PSI (C2/m) was studied in r²SCAN+D3(BJ), where its ⟨d⟩ from the P site to its 3 NNs equals 2.346 angstrom.